First-principles data

layered hexagonal (held flat) GaN with In on 8.33% of the cation sites, clamped to the wurtzite phase's (0001) plane at 0% biaxial strain, one quasi-random Ga44In4N48 cell by HSE06 on r2SCAN+rVV10 geometries (remark: not checked against measurements) => anion-aligned VBM shift from the wurtzite film 0.07 eV, conduction band minimum relative to that of the wurtzite film, aligned at the anions 0.21 eV